Calculated properties

## hexagonal chromium disilicide, (0001) in-plane biaxial strain of -1.5%
r²SCAN results
lowest ω$_{opt}$(Γ) (< 0 if imaginary): 213.4 1/cm

## InAlNSb [P3m1], -2% strain applied along the [0001] axis
PET-OMat-S (machine-learned potential) results
volume: 22 Å³/atom

## LaTiGa$_4$ [P6/mmm]
PET-OMat-S (machine-learned potential) results
remark: without LO-TO splitting
highest optical phonon frequency at Γ: 218 1/cm

## In$_2$GaPSb$_2$ [Imm2]
r²SCAN+rVV10 results
remark: doubtful: it includes the strain energy of another functional's geometry
ΔE$_f$: -0.2 eV per atom

## MnNiSeTe [P3m1]
WC results
D(E) averaged from about 0.2 eV below to about 0.2 eV above E$_F$: 0.457 states/eV per atom
average Fermi velocity: 3.900 10⁵ m/s
near-E$_F$ spin polarization: 38.48 %
largest local spin magnetic moment μ$_{spin}$: 3.908 Bohr magnetons

## RhCo11 [Pmm2]
PBEsol results
volume: 11 Å³/atom

## Ba$_2$NiSeO$_6$ [Fm-3m]
r²SCAN results
largest local spin magnetic moment μ$_{spin}$: 1.660 Bohr magnetons

## Ge$_2$Si [Imm2]
PBE results
VRH shear modulus G: 53.03 GPa
VRH-averaged elastic modulus E: 126.7 GPa